Computed values

TiSi2 in Fddd, free-standing [100] nanowire (d = 0.58 nm), bulk lattice parameters ordered a < b < c, periodic unit Ti3Si6 with 9 atoms | RPBE on rescaled r2SCAN geometries (remark: partly reconstructed from the ideal cut) | largest atomic magnetic moment 0.65 μB | lowest atomic magnetic moment (negative if opposed to the largest) -0.02 μB | net sum of the atomic magnetic moments (per 9-atom cell) 1.45 μB
otherwise H-passivated GaN(0001) slab with the 2×2 N-adatom structure, reaction C2H5* → C2H5(g) (desorption of a radical) at a surface N adatom, Ga-H at a neighbouring site, 1.05 nm² periodic surface cell | rev-vdW-DF2//r2SCAN+rVV10 (remark: not checked against measurements) | desorption energy 3.94 eV
BN(CH3)2 adsorbed on the Mo(321) surface | RPBE//rev-vdW-DF2 (remark: the same calculation in rev-vdW-DF2 missed its lab check) | formation energy (against BH3(g), NH3(g), CH4(g) and H2(g)) -0.01 eV
gas-phase reaction Ru(thd)2(CO)2 + H2 → RuH(thd)(CO)2 + Hthd, thd: 2,2,6,6-tetramethyl-3,5-heptanedionato | PBE0-D3(BJ) | magnitude of the transition state's imaginary frequency 252 cm-1 | H-H distance in the transition state (breaking bond) 0.771 Å | Ru-O distance in the transition state (breaking bond) 2.775 Å | O-H distance in the transition state (forming bond) 1.788 Å | Ru-H distance in the transition state (forming bond) 2.237 Å
first transition state in the aqueous cleavage of the B-O bond of B(OH)2-OSi(OH)3 (a cluster model of borosilicate glass) by HO2⁻ (keeping its O-O bond), 3 further explicit waters, etchant at 1 mol/L, associative path; at this point: B-O forms | B3LYP-D4/C-PCM | B-O distance (bond to the leaving group) 1.391 Å | magnitude of the imaginary frequency 158 cm-1 | B-O distance (forming bond) 2.247 Å | angle between the forming bond and the bond to the leaving group 95 degrees
bare monoclinic HfO2(-111), ordered monolayer of the thiol C11H24OS (R-SH → RS* + H*, R = 11-hydroxyundecyl, H* on a surface anion), 2.29 molecules per nm², 1 per cell | optB88-vdW on rev-vdW-DF2 geometries (remark: not checked against measurements) | reaction energy per molecule (from the uncoated surface and the gas, negative if favourable) -2.86 eV
Ge–O bond cleavage in GeH(GeH3)2–OH (germanium cluster model) by HF in aqueous solution, extra explicit waters: 3, etchant: 1 M, mechanism: associative | LC-ωPBE-D3(BJ)/SMD//B3LYP-D4 (remark: this method missed its lab check; the change with temperature is unreliable) | log10 of the Eyring rate per bond in s⁻¹ (80 °C, 1 mol/L of etchant) 1.8
gas-phase bond fission of Si(CF3)Cl2 yielding Si(CF3)Cl + Cl | ωB97M-V//ωB97X-D3(BJ) (remark: not checked against measurements) | bond dissociation energy at 0 K 3.11 eV
clean (110) surface of tungsten, Mo(CO)6 adsorbed on a full inhibitor layer of 1,3-dimethylimidazol-2-ylidene (bound by IMe → C5H7N2* + ½ H2; 3.4 per nm²), less one molecule per cell,, 1.48 nm² surface unit cell | r2SCAN+rVV10 (remark: not checked against measurements; the adsorbed molecule has taken so much charge that it has all but reacted) | molecular adsorption energy (negative if bound) -4.54 eV
Ge, substitutional nitrogen (NGe), at the measured lattice, charge 0, spin 1/2, about C3v symmetry, nucleus: Ge with 4 Ge at 2.44 to 2.49 Å, 2.49 Å from the atom with the most spin, mean of 6 alike | PBEsol on HSE06 geometries (remark: probably depends on the cell's size; sensitive to the k-mesh; rough, as it's sensitive to the k-mesh; the isotropic part lacks core polarization) | isotropic ⁷³Ge hyperfine coupling a -8.13 MHz | axial ⁷³Ge hyperfine coupling b (A∥ = a + 2b) -0.49 MHz
gas-phase reaction TaF3 → TaF2 + F | a collision-limit estimate on ωB97M(2)//PBE0-D3(BJ) (remark: not checked against measurements; a ground state's spin is unsure) | log10 of an upper bound on the high-pressure rate constant in s⁻¹ (200 °C) -51.9 | log10 of an upper bound on the high-pressure rate constant in s⁻¹ (300 °C) -39.8 | log10 of an upper bound on the high-pressure rate constant in s⁻¹ (400 °C) -31.4
low-density amorphous structure of InGaZnO4 at 5.53 grams per cubic centimetre, In atom (neighbours O at 2.10, 2.12, 2.16, 2.20 and 2.25 Å; nearest metal Ga at 2.95 Å; 2.52 Å from the defect) at an O vacancy (charge +1; the missing O was bonded to 2 In and 1 Ga; nearest metals Ga at 1.9 Å, In at 1.9 Å, In at 2.5 Å, Zn at 3.2 Å and In at 3.5 Å) | LAK on r2SCAN geometries (remark: not checked against measurements; a learned potential made the glass; the isotropic part lacks core polarization; this form is never the stable one in HSE06) | isotropic ¹¹⁵In hyperfine coupling 20.6 MHz | principal ¹¹⁵In hyperfine value (smallest in size) 18.5 MHz | principal ¹¹⁵In hyperfine value (middle in size) 19.2 MHz | principal ¹¹⁵In hyperfine value (largest in size) 24.1 MHz
Sn⁺ + OAc⁻ ion-pair channel in electron collisions with gas-phase Sn(OAc) | CCSD(T)//ωB97X-D3(BJ) (remark: not checked against measurements) | thermochemical threshold energy at 0 K 7.98 eV
5-atom Rh cluster supported on α-cristobalite SiO2(101) with a single-silanol density of 4.9 nm⁻², lowest-lying isomer found, unreacted with the support | r2SCAN+rVV10 (remark: this method missed its lab check; may include a change of the surface itself; rests on an intact structure that is metastable against reacting with the surface) | binding energy per atom against isolated adatoms (positive if bound) 1.69 eV | energy to detach one atom as an isolated adatom 2.39 eV | energy per atom relative to the bulk metal 2.83 eV | binding energy per atom against free atoms (positive if bound) 2.96 eV | energy to split into adsorbed clusters of 3 and 2 atoms 3.51 eV
H2 adsorbate on non-crystalline Al2O3 with an areal density of 7.2 OH groups per nm², 0.90 intact molecules per nm² | r2SCAN+rVV10 (remark: not checked against measurements; one small patch, and a learned potential made the glass; the surface is metastable, as it has a lower form) | adsorption energy (negative if bound) -0.13 eV
the gas-phase dissociative ionization e⁻ + Hacnac → CH3NHC(CH2)CHC(O)CH3⁺ (rearranged) + H + 2 e⁻, parent molecule: 4-methylamino-3-penten-2-one | ωB97M-V//ωB97X-D3(BJ) | thermochemical threshold energy at 0 K 10.73 eV
the reaction Al(CH3CH(CH2)CH3)2I* → Al(CH3CH(CH2)CH3)I* + CH3CH(CH2)CH3* on Al-terminated θ-CuAl2(001) | r2SCAN+rVV10//rev-vdW-DF2 (remark: this method puts whole depositions too far uphill) | reaction energy (each species adsorbed separately) -0.11 eV
SiMe3(NHSiMe3) adsorbed on Si(100)-(2×1), with one H on each dimer atom, 0.85 intact molecules per nm² | rev-vdW-DF2//r2SCAN+rVV10 (remark: not checked against measurements) | adsorption energy (negative if bound) -0.49 eV
H-terminated Si0.5Ge0.5(100)-(2×1) with one H per dimer atom, etch step (*Ge)2(*SiH)GeH + Br(g) → (*Ge)2(*SiH)Ge• + HBr(g) (Br• taking H), 1.22 nm² supercell | HSE06-D3(BJ)//r2SCAN+rVV10 with a ωB97M-V cluster correction (remark: not checked against measurements; one random arrangement of the alloy; without the halogen atom's spin-orbit coupling) | reaction energy (from the separated reactants to the separated products) -0.69 eV | reaction energy (from the separated reactants to the adsorbed products, before desorption) -0.88 eV
SiH2Cl2 on TiN(111) with the next N layer replaced by a full layer of O, 1.08 intact molecules per nm² | r2SCAN+rVV10 (remark: an idealized termination) | deformation energy of the surface 0.00 eV | deformation energy of the adsorbate 0.00 eV | interaction energy of the deformed adsorbate and surface -0.36 eV | nonlocal dispersion term of the adsorption energy -0.27 eV | zero-point energy change on adsorption 0.01 eV | highest harmonic wavenumber of the adsorbate 2279 cm-1
clean (111) surface of copper, reaction [C4H9O3P]H* + Hf(NEtMe)4 → [C4H9O3P]Hf(NEtMe)3* + HNEtMe (Hf(NEtMe)4 = tetrakis(ethylmethylamido)hafnium) at a full inhibitor layer of butylphosphonic acid (bound by BuPO3H2 → PC4H10O3* + ½ H2; 5.4 per nm²), less one molecule per cell,, 1.48 nm² surface unit cell | optB88-vdW//r2SCAN+rVV10 (remark: not checked against measurements; a chelated product may be lower; a product has no bond to the surface, and might desorb; the reference layer relaxed to a lower form) | reaction energy (from the separated reactants to the adsorbed products) -0.53 eV
O-site vacancy in amorphous quaternary In–Ga–Zn–O, In:Ga:Zn = 1:1:4, structure 2, 156 atoms per cell, E_F = E_C, μ = ½E(O2) | HSE06 (remark: a learned potential made the glass; not checked against measurements; corrected for the glass's own relaxation) | lowest formation energy plus long-range migration barrier (charge +2) 3.52 eV
gaseous SnH3(SiH3), name: trihydrido(silyl)tin | binary-encounter-Bethe (BEB) theory on Hartree-Fock orbitals with an ωB97M-V threshold (remark: not checked against measurements) | peak total electron-impact ionization cross section 9.73 Å² | electron energy at the peak of the ionization cross section 56 eV
solid Ni(C7H14NS2)2 (C7H14NS2 has SMILES CCCCN(CC)C(=S)[S-]), molecular crystal, space group P21/c, Z = 2 in the primitive cell | PBE0-D4//rev-vdW-DF2 (remark: the same calculation in rev-vdW-DF2 missed its lab check on differences between like compounds) | static sublimation energy (no vibrations) 174.2 kJ/mol | sublimation enthalpy at 298 K 171.0 kJ/mol | D4 dispersion part of the static sublimation energy 178.9 kJ/mol
formation of SiH2ClSiClF2 from SiH2Cl2 and SiF2 via gas-phase insertion | transition-state theory with Eckart tunneling on CCSD(T)//ωB97X-D3(BJ) (remark: the same calculation in ωB97M-V missed its lab check on rates; may be far slower at low pressure) | log10 of the rate constant in cm³ molecule⁻¹ s⁻¹ (100 °C, high-pressure limit) -24.0 | log10 of the rate constant in cm³ molecule⁻¹ s⁻¹ (200 °C, high-pressure limit) -22.0 | log10 of the rate constant in cm³ molecule⁻¹ s⁻¹ (300 °C, high-pressure limit) -20.6 | log10 of the rate constant in cm³ molecule⁻¹ s⁻¹ (400 °C, high-pressure limit) -19.7
amorphous indium gallium zinc oxide with an atomic ratio of In:Ga:Zn = 3:1:2, In atom (bonded to 6 O at 2.12 to 2.28 Å), undefected host, quenched structure no. 5 | LAK on r2SCAN geometries (remark: such values missed their lab check, which had only other elements; a learned potential made the glass) | quadrupole coupling C_Q of ¹¹⁵In -104 MHz
aqueous cleavage of the Si-O bond of Si(CH=CH2)(OH)2-OSiH3 (a cluster model of a low-k film or a silane's monolayer) by acid hydrolysis with H3O⁺, extra explicit waters: 3, etchant: 1 M, mechanism: associative | ωB97M-V/SMD//B3LYP-D4 (remark: this method missed its lab check; a structure keeps a stray imaginary mode; probably too high, as the hydronium must stay beside the bond) | Gibbs energy barrier at 25 °C (largest rise from the reactants or any minimum reached first) 88.3 kJ/mol | log10 of the Eyring rate per bond in s⁻¹ (25 °C, 1 mol/L of etchant) -2.7 | log10 of the second-order Eyring rate constant per bond in L mol⁻¹ s⁻¹ (25 °C, dilute limit) -2.7
amorphous In-Ga oxide (In:Ga = 3:1), O atom (neighbours Ga at 1.87 Å (which has 5 O), Ga at 1.88 Å (5 O), In at 2.35 Å (6 O)), defect-free, quenched sample 1, 1 eV broadening, energy scale calibrated to ZnO's measured peak | LAK with a full core hole on r2SCAN geometries (remark: such values missed their lab check; a learned potential made the glass) | onset of the O K-edge absorption (where the cross-section reaches 0.25 Mb) 532.13 eV | centroid of the O K-edge absorption (over 528 to 548 eV) 538.84 eV | peak energy of the O K-edge absorption (1st of 4 peaks) 534.0 eV | peak energy of the O K-edge absorption (2nd of 4 peaks) 538.0 eV | peak energy of the O K-edge absorption (3rd of 4 peaks) 540.4 eV | peak energy of the O K-edge absorption (4th of 4 peaks) 545.1 eV
amorphous Ta75Si25 with one Ta atom replaced by Rh, averaged over sites | r²SCAN (remark: a learned potential made the glass) | Bader charge of Rh -1.34 e | Bader volume of Rh 18.9 Å³ | magnetic moment of Rh 0.0 μB | distance from Rh to its nearest atom 2.36 Å
gas-phase bond fission of SOCl yielding SCl + O | PBE0-D3(BJ)//ωB97X-D3(BJ) (remark: not checked against measurements) | bond dissociation energy at 0 K 4.80 eV
GaP in F-43m, slip by 1/2[1-10] on the (111) plane, shuffle set, p = 10×10²⁰ cm⁻³ | HSE06 on r2SCAN geometries (remark: not checked against measurements) | unstable stacking fault energy (also relaxed sideways) 1414 mJ/m²
isolated system of one neutral rhodium atom and one neutral lead atom, putative electronic ground state | scalar-relativistic r2SCAN | energy of the next electron configuration found above the lowest (0.4 Å apart) 0.95 eV | energy of the next electron configuration found above the lowest (0.45 Å apart) 0.02 eV | energy of the next electron configuration found above the lowest (0.5 Å apart) 0.16 eV | energy of the next electron configuration found above the lowest (0.9 Å apart) 0.08 eV | energy of the next electron configuration found above the lowest (1.2 Å apart) 0.94 eV | energy of the next electron configuration found above the lowest (1.3 Å apart) 0.04 eV